{"compound": "SrRu3O12", "space_group": "R3c", "system": "(01-12) surface, ending in O over O and Ru", "method": "r2SCAN", "work function Φ [eV]": 5.7}
{"compound": "YIrSi", "space_group": "Pnma", "system": "(101) surface, ending in Y2Si over Ir", "method": "r2SCAN", "work function Φ [eV]": 2.9}
{"compound": "delta-Ni2Al3", "space_group": "P-3m1", "system": "(01-11)-oriented surface, outermost layer Al, subsurface Ni", "method": "r2SCAN", "work function Φ [eV]": 4.4}
{"compound": "tetragonal Zr8N5", "space_group": "P-4m2", "system": "(100)-oriented surface, outermost layer Zr4N3, subsurface Zr4N2", "method": "r2SCAN", "work function Φ [eV]": 2.8}
{"compound": "Ni2TiIn", "space_group": "Fm-3m", "system": "(100) surface, ending in 2 Ni over TiIn", "method": "r2SCAN", "work function Φ [eV]": 4.5}
{"compound": "L10 manganese aluminum", "system": "(100)-oriented surface, outermost layer Mn, subsurface Al", "method": "r2SCAN", "work function Φ [eV]": 3.9}
{"compound": "cubic ThIn3", "space_group": "Pm-3m", "system": "(110)-oriented surface, outermost layer ThIn, subsurface 2 In", "method": "r2SCAN", "work function Φ [eV]": 3.4}
{"compound": "tetragonal Sr2NiPt3Al4", "space_group": "P-4m2", "system": "(101)-oriented surface, outermost layer a half-occupied layer of Sr, subsurface NiAl", "method": "r2SCAN", "work function Φ [eV]": 2.9}
{"compound": "rhombohedral Mg2Rh3Sb2", "space_group": "R3m", "system": "(0001)-oriented surface, outermost layer Sb, subsurface Rh", "method": "r2SCAN", "work function Φ [eV]": 4.8}
{"compound": "orthorhombic ZrRh", "space_group": "Cmcm", "system": "(010)-oriented surface, outermost layer Rh, subsurface Zr", "method": "r2SCAN", "work function Φ [eV]": 3.9}
{"compound": "orthorhombic dicobalt boride", "space_group": "Pnma", "system": "(100)-oriented surface, outermost layer a half-occupied layer of Co, subsurface Co", "method": "r2SCAN", "work function Φ [eV]": 4.4}
{"compound": "monoclinic HfPdGe", "space_group": "P2_1/m", "system": "(11-3)-oriented surface, outermost layer PdGe3, subsurface 2 Hf", "method": "r2SCAN", "work function Φ [eV]": 4.5}
{"compound": "CaCu5-type YCu5", "space_group": "P6/mmm", "system": "(10-11) surface, ending in half a plane of Cu over YCu2", "method": "r2SCAN", "work function Φ [eV]": 3.7}
{"compound": "tetragonal Ba2Cu3AuSb4", "space_group": "P-4m2", "system": "(001)-oriented surface, outermost layer Ba, subsurface Sb", "method": "r2SCAN", "work function Φ [eV]": 2.1}
{"compound": "tetragonal ordered Fe3Ga0.5Al0.5", "space_group": "P4/mmm", "system": "(112)-oriented surface, outermost layer Fe6GaAl, subsurface Fe6GaAl", "method": "r2SCAN", "work function Φ [eV]": 4.8}
{"compound": "hexagonal Ti5Ga3", "space_group": "P6_3/mcm", "system": "(0001)-oriented surface, outermost layer a half-occupied layer of Ti, subsurface Ti3Ga3", "method": "r2SCAN", "work function Φ [eV]": 3.4}
{"compound": "Ca3Ni7B2", "space_group": "R-3m", "system": "(01-12) surface, ending in half a plane of Ni over Ca", "method": "r2SCAN", "work function Φ [eV]": 3.3}
{"compound": "GdNiAl2", "space_group": "Cmcm", "system": "(010) surface, ending in Gd over 2 Al", "method": "r2SCAN", "work function Φ [eV]": 2.7}
{"compound": "GdAl2Si2", "space_group": "P-3m1", "system": "(0001) surface, ending in Al over Si", "method": "r2SCAN", "work function Φ [eV]": 4.2}
{"compound": "CaRhBN", "space_group": "P4/nmm", "system": "(101) surface, ending in Ca over Rh", "method": "r2SCAN", "work function Φ [eV]": 3.0}
{"compound": "hexagonal YMn6Ge6", "space_group": "P6/mmm", "system": "(0001)-oriented surface, outermost layer a half-occupied layer of Ge, subsurface Ge", "method": "r2SCAN", "work function Φ [eV]": 5.0}
{"compound": "rhombohedral CaNi3", "space_group": "R-3m", "system": "(10-11)-oriented surface, outermost layer a half-occupied layer of Ca, subsurface Ni", "method": "r2SCAN", "work function Φ [eV]": 2.9}
{"compound": "Sc5Ag4Si6", "space_group": "Immm", "system": "(100) surface, ending in Sc5Ag4Si6 over Sc5Ag4Si6", "method": "r2SCAN", "work function Φ [eV]": 4.2}
{"compound": "Sr9In3O2", "space_group": "P-3m1", "system": "(10-10) surface, ending in half a plane of Sr over Sr", "method": "r2SCAN", "work function Φ [eV]": 2.6}
{"compound": "tetragonal Sc4BBi2", "space_group": "I4/mmm", "system": "(001)-oriented surface, outermost layer Sc, subsurface Bi", "method": "r2SCAN", "work function Φ [eV]": 3.0}
{"compound": "HoCuPb", "space_group": "P63mc", "system": "(10-10) surface, ending in half a plane of Ho over CuPb", "method": "r2SCAN", "work function Φ [eV]": 2.7}
{"compound": "cubic indium nitride", "system": "(100)-oriented surface, outermost layer a half-occupied layer of In, subsurface N", "method": "r2SCAN", "work function Φ [eV]": 4.4}
{"compound": "Ca2In9Ga", "space_group": "P4/mmm", "system": "(001) surface, ending in 2 In over Ca", "method": "r2SCAN", "work function Φ [eV]": 4.1}
{"compound": "Cr3Si-type Mo3Sn", "system": "(111)-oriented surface, outermost layer 3 Mo, subsurface Sn", "method": "r2SCAN", "work function Φ [eV]": 4.0}
{"compound": "cubic U4Tc7Si6", "space_group": "Im-3m", "system": "(100)-oriented surface, outermost layer Si, subsurface Tc5Si4", "method": "r2SCAN", "work function Φ [eV]": 4.8}
{"compound": "hexagonal SmPdSb", "space_group": "P6_3/mmc", "system": "(11-24)-oriented surface, outermost layer SmPdSb, subsurface SmPdSb", "method": "r2SCAN", "work function Φ [eV]": 3.6}
{"compound": "tetragonal MnAu", "space_group": "P4/mmm", "system": "(110)-oriented surface, outermost layer MnAu, subsurface MnAu", "method": "r2SCAN", "work function Φ [eV]": 4.6}